Computed values

extra Ag atom in methyl-doped organosilicate glass (SiCOH) at one CH3 to three Si, charge state q = -1, lowest-energy site per supercell, averaged over supercells
functional: r²SCAN
remark: this method missed its lab check; the glass is a bond-switching model
distance between Ag and the closest atom: 1.82 Å